| Formula | Symmetry | System | Theory | Remark | Result |
|---|---|---|---|---|---|
| clean C54 TiSi<sub>2</sub>(001) surface | - | C atom (bonded to 3 H and C; 3.4 Å above the adsorbate-free surface's top heavy atom) of intact adsorbed AlEt3, surface coverage 0.64 nm⁻² | r2SCAN+rVV10 | the thin slab distorts; the surface is metastable, as it has a lower form | interatomic distance between bonded C and H atoms 1.09 Å; d(C–C) 1.54 Å |
| the intermediate in the aqueous cleavage of the Si-Si bond of Si(OH)-Si under the dimer of a nine-atom cage cut from Si(100) and capped with H (a cluster model of silicon) by water | - | 3 further explicit waters, in pure water, direct path with no adduct; at this point: with the bond broken and a new group on the center | ωB97M-V/SMD//B3LYP-D4 | - | net atomic charge of the silicon centre from intrinsic atomic orbitals 1.08 e; leaving-silicon IAO charge -0.32 e |
| oxidation of SiH<sub>2</sub>(OH)–GeH<sub>3</sub> (SiGe model cluster) at the Si–Ge bond by CH3COOOH(aq) | - | 1 M etchant, +3 explicit H2O, multi-step oxidation | ωB97M-V/SMD//B3LYP-D4 | this method missed its lab check; in ωB97M-V/SMD it lies below a neighboring minimum, so is no barrier from that side | Gibbs free energy of TS2 (2 H transfers) relative to the separated reactants at 25 °C 63.4 kJ mol⁻¹ |
| monoclinic HfO<sub>2</sub> | #14 | Mo at an interstitial site, net spin moment: 1 μB for charge +3, 2 μB for charge +2, metastable defect configuration for charge +2 | HSE06 | a lower electronic state was found; such values missed their lab check | Franck–Condon relaxation energy in charge state +3 after a vertical transition from charge state +2 1.50 eV; HR factor, q = +3, starting at the q = +2 geometry 45; energy of the effective phonon mode at charge +3, 1D configuration coordinate for the +3/+2 transition 29 meV; Franck–Condon relaxation energy in charge state +2 after a vertical transition from charge state +3 1.38 eV; HR factor, q = +2, starting at the q = +3 geometry 58; energy of the effective phonon mode at charge +2, 1D configuration coordinate for the +3/+2 transition 20 meV |
| the gas-phase dissociative ionization e⁻ + Ru(CO)(NH3) → Ru(NH3)⁺ + CO + 2 e⁻ | - | - | PBE0-D3(BJ)//ωB97X-D3(BJ) | not checked against measurements | 0 K thermochemical threshold energy 8.60 eV |
| (111) surface of iridium with 25% of its fcc hollows occupied by oxygen in a 2×2 superstructure | - | C atom (in CH3; bonded to 3 H, and to O of the surface) of reacted AlMeCl2 (split into AlCl2 (on Ir and O) and CH3 (on O)), surface coverage 0.98 nm⁻² | r2SCAN ΔSCF on r2SCAN+rVV10 geometries | its lab check passed, but had no case like this; other products may be lower | C 1s core-level binding energy (CLBE, Fermi-level reference, aligned to one measured peak) 285.30 eV |
| second intermediate in the aqueous cleavage of the Si-O bond of SiF3-OGe(OH)3 (a cluster model of SiGe's oxide) by water (helped by H3PO4) | - | 3 further explicit waters, etchant at 1 mol/L, associative path; at this point: adduct | ωB97M-V/SMD//B3LYP-D4 | - | WBI of the Si–O bond to the leaving group 0.58; net atomic charge of the silicon centre from intrinsic atomic orbitals 1.95 e; leaving-oxygen IAO charge -0.98 e |
| gaseous MoO2Cl2 | - | 10 Pa in N<sub>2</sub> carrier gas at 100 Pa | unimolecular rate theory on ωB97M(2)//PBE0-D3(BJ) | the same calculation in ωB97M-V missed its lab check on main-group rates | log k upper limit (base 10, k in s⁻¹) for total one-step unimolecular decomposition at 100 °C -40.8; log k upper limit (base 10, k in s⁻¹) for total one-step unimolecular decomposition at 200 °C -29.0; log k upper limit (base 10, k in s⁻¹) for total one-step unimolecular decomposition at 300 °C -21.4; log k upper limit (base 10, k in s⁻¹) for total one-step unimolecular decomposition at 400 °C -16.2 |
| ScI<sub>3</sub>(ads) → ScI<sub>2</sub>(ads) + I(ads) on Al<sub>3</sub>Sc(111) with mixed Al/Sc termination | - | - | RPBE//rev-vdW-DF2 | - | activation barrier relative to the adsorbed reactant 0.66 eV; transition-state energy relative to the gas-phase reactant -1.55 eV |
| anatase (TiO<sub>2</sub>) | - | substitutional Sb on the Ti site | r2SCAN with HSE06 band edges | this method missed its lab check | highest stable defect charge state 1 e; lowest stable defect charge state 0.00 e |
| Al1 Ru1 | #221 | free-standing (110) nanofilm (thickness 0.63 nm), slab of 3 atomic layers, ordered Cl adlayer (7.9 atoms/nm²) on the top surface, 300 K, transport along [1-10] | PBEsol on rescaled r2SCAN geometries | not checked against measurements; functionals differ widely on its moments; the adsorbed atoms are so close that they probably repel and overlap | Sharvin conductance per unit width with E<sub>F</sub> shifted by -0.2 eV 5.52 G₀/nm; Sharvin conductance per unit width with E<sub>F</sub> shifted by -0.1 eV 4.65 G₀/nm; Sharvin conductance per unit width with E<sub>F</sub> shifted by +0.1 eV 3.68 G₀/nm; Sharvin conductance per unit width with E<sub>F</sub> shifted by +0.2 eV 3.32 G₀/nm |
| amorphous Ga<sub>2</sub>O<sub>3</sub> | - | O atom (bonded to 3 Ga; 3.46 Å from the defect) at an O vacancy (charge +2; the missing O was bonded to 2 Ga; nearest metals Ga at 2.4 Å, Ga at 2.7 Å, Ga at 3.0 Å, Ga at 3.3 Å and Ga at 3.5 Å) | HSE06 on r2SCAN geometries | such values missed their lab check; a learned potential made the glass | C_Q(¹⁷O) 4.70 MHz |
| In-Zn-O in the amorphous phase (In:Zn at. ratio 1:1) | - | O atom (bonded to 3 In; to 3 In and 1 Zn without the defect; 1.94 Å from the defect) at an O vacancy (charge +2; the missing O was bonded to 4 In; nearest metals In at 1.8 Å, In at 2.3 Å, In at 2.7 Å, In at 2.7 Å and In at 3.4 Å) | r2SCAN | such values missed their lab check; a learned potential made the glass; the structure isn't a minimum in HSE06; includes a lasting rearrangement of the glass | C_Q(¹⁷O) 3.06 MHz; EFG tensor asymmetry 0.41 |
| otherwise H-covered Si(001)-2×1 | - | reaction SiH3* + H* → SiH2* + H2(g) (elimination from an adsorbed fragment; the group's H leaves with the other site's H) at the two atoms of one dimer (Ge-SiH3 and Ge-H), 2.36 nm² cell | transition-state theory on RPBE//r2SCAN+rVV10 | not checked against measurements; a spin crossing wasn't calculated | log10 of k in 1/s for the activated step at a temperature of 400 °C -2.1; log10 of k in 1/s for the activated step at a temperature of 600 °C 1.7; log10 of k in 1/s for the activated step at a temperature of 800 °C 4.2; log10 of k in 1/s for the activated step at a temperature of 1000 °C 5.8 |
| low-density amorphous InGaZnO<sub>4</sub> (4.75 g/cm³) | - | O atom (bonded to 1 In, 1 Ga and 1 Zn; 2.69 Å from the defect) at interstitial H (charge -1; as a hydroxyl; nearest metals Zn at 2.4 Å, Zn at 2.4 Å, Zn at 2.5 Å, Zn at 2.5 Å and Ga at 2.6 Å) | LAK on r2SCAN geometries | such values missed their lab check; a learned potential made the glass; it may ionize in a larger cell; metals trap two of the electrons, and in HSE06 such forms are almost never as stable as charge +1 | C_Q(¹⁷O) 3.52 MHz |
| alpha-quartz SiO<sub>2</sub> | - | defect pair of substitutional B on the Si site and substitutional B on the Si site, charge -1, spin 1/2, about C1 symmetry, nucleus: O with 1 B at 1.43 Å and 1 Si at 1.59 Å, 2.4 Å from the atom with the most spin | PBEsol on HSE06 geometries | - | a<sub>iso</sub>(¹⁷O) -2.29 MHz; ¹⁷O anisotropic HFCC A<sub>aniso</sub> (A∥ = A<sub>iso</sub> + 2A_aniso) -10.1 MHz; oxygen-17 quadrupole coupling constant (QCC) -5.84 MHz; atomic spin population (Voronoi partitioning) 0.060 electrons |
| C1 Cl1 La2 | #166 | r2SCAN-relaxed structure | HSE06 + Boltzmann transport with a constant mean free path | the same calculation in r2SCAN missed its lab check; so anisotropic that a polycrystal's value can lie far from the mean | normal Hall coefficient at 295 K (low field along a, negative for n-type conduction) -3.05 ×10⁻¹⁰ m³/C; 295 K low-field ordinary Hall coefficient (B along c, electrons negative, holes positive) -5.10 ×10⁻¹⁰ m³/C; 295 K ordinary Hall coeff. (low field, avg. over directions, − for electrons, + for holes) -3.74 ×10⁻¹⁰ m³/C |
| the gas-phase dissociative electron attachment e⁻ + SiOI2 → SiI2⁻ + O | - | - | r2SCAN-D4//ωB97X-D3(BJ) | not checked against measurements | 0 K thermochemical threshold energy 3.73 eV |
| Ga-Zn-O in the amorphous phase (Ga:Zn at. ratio 2:1) | - | Ga atom (bonded to 4 O at 1.79 to 1.91 Å), melt-quench model no. 1, without defects | r2SCAN with semicore states | such values missed their lab check; a learned potential made the glass | ⁷¹Ga quadrupolar coupling constant C_Q 25.4 MHz |
| MoF* on Si-terminated tetragonal MoSi<sub>2</sub>(112) with F* preadsorbed at 12.1 nm⁻² | - | surface cell area 1.24 nm² | rev-vdW-DF2 | the surface itself rearranges; may include a further rebuilding of the surface | q<sub>Bader</sub>(ads) 0.20 e; work function shift upon adsorption 0.11 eV; highest harmonic vibrational frequency of the adsorbate 648 cm-1 |
| a-InGaZnO (In:Ga:Zn = 10:1:1) | - | In atom (bonded to 6 O; to 5 O without the defect; 3.35 Å from the defect) at an O vacancy (charge +2; the missing O was bonded to 3 In; nearest metals In at 1.7 Å, In at 2.3 Å, In at 2.4 Å, In at 3.1 Å and In at 3.3 Å) | LAK on r2SCAN geometries | such values missed their lab check, which had only other elements; a learned potential made the glass; includes a lasting rearrangement of the glass; the sign means little, as η is near 1 | ¹¹⁵In NQCC (C_Q) -267 MHz |
| gaseous SiH2FI | - | - | ωB97X-D3(BJ) | - | dipole moment 1.24 D |
| Si(001) with an overlayer of SiO<sub>2</sub> (model 2) | - | O atom (bonded to 2 Si at 1.61 to 1.65 Å with an angle of 149°; 3.4 Å from the defect's centre; 0.6 Å into the amorphous SiO2 from the interface) at a Si dangling bond (backed by three Si, a centre of the Pb family) (charge -1; 0.9 Å into the Si from the interface) in a stack | HSE06 ΔSCF | atoms' shifts narrowly missed their lab check; one small model of the interface | O 1s chemical shift from the average binding energy in the bulk-like region of the amorphous SiO<sub>2</sub> in the absence of the defect -1.70 eV |
| dissociative electron attachment to gas-phase Ru(O)H<sub>2</sub> yielding H⁻ and Ru(O)H | - | - | B2GP-PLYP-D3(BJ)//ωB97X-D3(BJ) | not checked against measurements | 0 K thermochemical threshold energy 2.21 eV |
| single Ag adatom at a B-type step on Ag(111) | - | - | transition-state theory on r2SCAN+rVV10 | this method missed its lab check on barriers; the prefactor is assumed, and may be tenfold off; only a scale, as the barrier is under 3 kT | exchange rate per path for step descent at 400 °C 6.9e+10 s⁻¹ |
| reaction TiNI* + H* → TiN* + HI* on N/Ti-terminated TiN(100) | - | - | rev-vdW-DF2 | this method puts whole depositions too far uphill | surface reaction energy ΔE, each adsorbate in its own cell 2.19 eV |
| CH<sub>2</sub>C(C)CC(a) → CH<sub>2</sub>CCC(a) + C(a) on the ruthenium (0001) surface | - | - | RPBE//rev-vdW-DF2 | - | activation barrier relative to the adsorbed reactant 1.09 eV |
| amorphous Si<sub>3</sub>N<sub>4</sub> bearing 4.3 NH<sub>2</sub> groups and 4.3 NH groups per square nanometer | - | O atom (in CH3O3S; bonded to S; one of 2 alike) of reacted MeSO3H (split into CH3O3S (on Si) and H (on N)), surface coverage 0.86 nm⁻² | r2SCAN ΔSCF on r2SCAN+rVV10 geometries | not checked against measurements; one small patch, and a learned potential made the glass; the surface is metastable, as it has a lower form; other products may be lower | core-level shift (CLS) of O 1s with respect to O bound to S in the free methanesulfonic acid molecule -1.80 eV; initial-state part of the O 1s shift (relative to O bonded to S in gaseous MeSO3H) -0.59 eV; final-state (screening) part of the O 1s shift (relative to O bonded to S in gaseous MeSO3H) -1.21 eV |
| N2 O1 Si2 | #36 | defect pair of H at an interstitial site and an O-site vacancy, global-minimum configuration found for each charge state | r2SCAN | not checked against measurements | defect relaxation volume in charge state -2 at E<sub>F</sub> = E<sub>VBM</sub> 2.9 Å^3; relaxation volume for q = -2, E<sub>F</sub> at the CBM -18.4 Å^3 |
| reaction Ru(dmbd)(CO)* → Ru(CO)* + dmbd* on Ru/Si-terminated CsCl-type RuSi(110) | - | dmbd: 2,3-dimethylbutadiene | r2SCAN+rVV10//rev-vdW-DF2 | this method puts whole depositions too far uphill | surface reaction energy ΔE, each adsorbate in its own cell 1.05 eV |
| gas-phase reaction Al(CH3CH(CH2)CH3)2Cp → Al(CH3CH(CH2)CH3)2 + Cp | - | - | ωB97M-V//PBE0-D3(BJ) | not checked against measurements | 298 K enthalpy of reaction 354.4 kJ mol⁻¹ |
| dissociative electron attachment to gas-phase LaCl<sub>3</sub>(AsH<sub>3</sub>) yielding Cl⁻ and LaCl<sub>2</sub>(AsH<sub>3</sub>) | - | - | ωB97M-V//ωB97X-D3(BJ) | not checked against measurements | 0 K thermochemical threshold energy 1.99 eV |